[r2SCAN+rVV10] LiNbN2 (space group R-3m, no. 166): magnetization M = 0.0 μ_B/atom
[r2SCAN+rVV10] ordered LiMg0.5Hg0.5Sb (space group P-4m2, no. 115): magnetization M = 0.0 μ_B/atom
[HSE06] GeO2 (space group I41/amd, no. 141): magnetization M = 0.0 μ_B/atom
[r2SCAN+U] CsNiO2 (space group Cmce): magnetization M = 0.0 μ_B/atom
[r2SCAN] BaTi2O5 (space group Pmmn): magnetization M = 0.0 μ_B/atom
[r2SCAN] Fe3Co2Ga (space group P4mm, no. 99): magnetization M = 1.8 μ_B/atom
[r2SCAN] Fe3Ir2 (space group R-3m, no. 166): magnetization M = 0.6 μ_B/atom
[HSE06] Cs2ThF6 (space group C2/m, no. 12): magnetization M = 0.0 μ_B/atom
[r2SCAN] HfZr2O6 (space group I41/amd): magnetization M = 0.0 μ_B/atom
[r2SCAN] KTcO3 (space group Pm-3m, no. 221): magnetization M = 0.0 μ_B/atom
[r2SCAN+U] Ni2ScSbO6 (space group R3, no. 146): magnetization M = 0.0 μ_B/atom
[r2SCAN+rVV10] Rb4Cr6S7 (space group Amm2): magnetization M = 0.0 μ_B/atom
[r2SCAN+U] V3As4O15 (space group P1, no. 1) (remark: the magnetic order is undecided): magnetization M = 0.0 μ_B/atom
[PBEsol] K2SnBr6 (space group P21, no. 4): magnetization M = 0.0 μ_B/atom
[r2SCAN+rVV10] YAuTe2 (space group P3m1): magnetization M = 0.0 μ_B/atom
[r2SCAN] Mn2AlSbO6 (space group R3, no. 146): magnetization M = 0.0 μ_B/atom